Simulation summary

We ran r2SCAN on Pb1 Zn2 in Fd-3m (remark: doubtful: it includes the strain energy of another functional's geometry) and found that its heat of formation is 0.2 eV per atom.